Simulation summary

| crystal | space group | system | functional | remark | result |
|---|---|---|---|---|---|
| 4H-SiC | P63mc | vanadium (V, which isn't a vacancy) on Si's site next to a vacancy of C, on the hexagonal site of C and the hexagonal site of Si, net spin 2 μB at charge +1 and 1 μB at charge 0 | HSE06 + one-dimensional multiphonon theory | the spin is unsure; the carrier changes its orbital on the way; such values missed their lab check badly, and real capture can be far faster | σ_p(T = 300 K) for direct multiphonon capture of a hole at a defect of charge 0 6.7e-19 cm²; σ_p(T = 150 K) for direct multiphonon capture of a hole at a defect of charge 0 2.8e-19 cm²; σ_p(T = 450 K) for direct multiphonon capture of a hole at a defect of charge 0 1.9e-18 cm²; hole capture coefficient C_p at 300 K by direct multiphonon capture, initial charge state 0 6.1e-12 cm³/s; apparent activation energy E_σ for hole capture at charge 0, from the cross-section near 300 K 0.06 eV |
| monoclinic Ga2O3 | - | C_O-V_O pair, 4-fold Ga-coordinated O site (mean distance 2.01 Å) and 3-fold Ga-coordinated O site (mean distance 1.87 Å), total magnetic moment 0 μB for q = +2 and 1 μB for q = +1, metastable configuration for q = +1 | HSE06 + one-dimensional multiphonon theory | one charge is never the lowest (negative U); one vibration describes it poorly; from an extrapolated curve; other routes probably dominate; such values missed their lab check badly, and real capture can be far faster | direct multiphonon electron capture cross-section at 300 K, charge state +2 1.5e-17 cm²; direct multiphonon electron capture cross-section at 150 K, charge state +2 1.8e-22 cm²; direct multiphonon electron capture cross-section at 450 K, charge state +2 7.5e-16 cm²; electron capture coefficient C_n at 300 K by direct multiphonon capture, initial charge state +2 3.4e-10 cm³/s; thermal activation energy of σ_n near 300 K, electron capture at q = +2 0.30 eV |
| diamond cubic Si | Fd-3m | Al on Si's site next to interstitial O, net spin 1 μB at charge 0 and 0 μB at charge -1 | DD-r²SCAN + one-dimensional multiphonon theory with HSE06 coupling | one charge is never the lowest (negative U); from an extrapolated curve; other routes probably dominate; such values missed their lab check badly, and real capture can be far faster | direct multiphonon electron capture cross-section at 300 K, charge state 0 6.1e-20 cm² |
| hexagonal GaN | - | As_N-N_i pair, total magnetic moment 1 μB for q = 0 and 0 μB for q = -1 | HSE06 + one-dimensional multiphonon theory | the pair isn't bound at some charges; such values missed their lab check badly, and real capture can be far faster | direct multiphonon electron capture cross-section at 300 K, charge state 0 7.9e-16 cm²; direct multiphonon electron capture cross-section at 150 K, charge state 0 1.3e-15 cm²; direct multiphonon electron capture cross-section at 450 K, charge state 0 5.6e-16 cm²; electron capture coefficient C_n at 300 K by direct multiphonon capture, initial charge state 0 2.1e-08 cm³/s; thermal activation energy of σ_n near 300 K, electron capture at q = 0 -0.02 eV |
| wurtzite ZnO | P6_3mc, no. 186 | Co_Zn center, total magnetic moment 4 μB for q = +1 and 3 μB for q = 0 | r²SCAN + one-dimensional multiphonon theory with HSE06 coupling | from an extrapolated curve; other routes probably dominate; such values missed their lab check badly, and real capture can be far faster | σ_p(T = 300 K) for direct multiphonon capture of a hole at a defect of charge 0 1.4e-17 cm² |
| rhombohedral AlLaO3 | - | N_O center, total magnetic moment 1 μB for q = 0 and 0 μB for q = -1 | HISS + one-dimensional multiphonon theory with HSE06 coupling | from an extrapolated curve; other routes probably dominate; such values missed their lab check badly, and real capture can be far faster | σ_p(T = 300 K) for direct multiphonon capture of a hole at a defect of charge -1 2.1e-20 cm² |
| cubic Y2O3 | - | V_Y center, on Y bonded to 6 O at 2.28 Å on average, magnetization 3 μB per cell at charge +2 and 2 μB per cell at charge +1 | r²SCAN + one-dimensional multiphonon theory with HSE06 coupling | the spin is unsure; one charge would lose its carrier to a band; the host also self-traps holes; from an extrapolated curve; such values missed their lab check badly, and real capture can be far faster | σ_p(T = 300 K) for direct multiphonon capture of a hole at a defect of charge +1 4.2e-22 cm² |
| theta-Al2O3 | - | Mg_Al center, on Al bonded to 6 O at 1.93 Å on average, magnetization 1 μB per cell at charge 0 and 0 μB per cell at charge -1 | DD-r²SCAN + one-dimensional multiphonon theory with HSE06 coupling | from an extrapolated curve; near or past the s-wave limit, so it only shows fast capture; such values missed their lab check badly, and real capture can be far faster | σ_p(T = 300 K) for direct multiphonon capture of a hole at a defect of charge -1 9.3e-12 cm² |